Within r²SCAN+rVV10, a surface Ti atom (bonded to 5 O, and to F of the adsorbate; 1.6 Å below the adsorbate-free surface's top heavy atom) beside reacted HF (split into F (on Ti) and H (on O)) on hydroxylated anatase TiO$_2$(001) slab with 4.7 terminally bound OH per nm² of surface (adsorbed at an areal density of 0.78/nm²) (remark: the real surface's full reconstruction is left out; other products may be lower) is found to have a shortest Ti-O bond distance of 1.84 Å, a d$_{max}$(Ti–O) of 2.13 Å and an interatomic distance of the Ti-F bond (substrate to adsorbate) of 2.00 Å.

Within r²SCAN+rVV10, a Ti atom (in C9H21O3Ti; bonded to 3 O, and to 2 O of the surface) of the adsorbed product of the step Ti(OiPr)4 → Ti(OiPr)3* + OiPr* on bare ($\bar{1}$11) surface of monoclinic HfO$_2$ (adsorbed at an areal density of 0.76/nm²) (remark: the product may have lower forms) is found to have a shortest Ti-O bond distance of 1.78 Å, a d$_{max}$(Ti–O) of 1.96 Å, a d$_{min}$(Ti_ads–O_surf) of 1.84 Å, a longest Ti–O(surf) bond length of 2.14 Å and a z coordinate relative to the highest non-hydrogen atom of the slab without adsorbate of 1.0 Å.